At the r²SCAN level, Cu2SiTe3 (Cc, monoclinic) shows a lattice thermal conductivity along a at 300 K by the Boltzmann equation in r2SCAN of 6.45 W/(m K), a lattice thermal conductivity along b at 300 K by the Boltzmann equation in r2SCAN of 6.12 W/(m K), a lattice thermal conductivity along c at 300 K by the Boltzmann equation in r2SCAN of 6.30 W/(m K), a free path beyond which half of the heat is carried at 300 K by the Boltzmann equation in r2SCAN of 123.4 nm, a mean lattice thermal conductivity with one isotope of each element at 300 K by the Boltzmann equation in r2SCAN of 6.35 W/(m K) and a share of the heat-carrying phonons' scattering that is by four-phonon collisions in r2SCAN at 300 K of 11.87 %.

At the r²SCAN+DMFT at 600 K with a fixed double counting level, LaY3Mn4Si4 (P4mm, tetragonal) shows a resistivity's change with a tenth of the assumed scattering rate of 6 %, a paramagnet's power factor at 600 K by DMFT of 0.6 μW/(cm K²) and a paramagnet's electronic thermal conductivity at 600 K by DMFT of 6.9 W/(m K).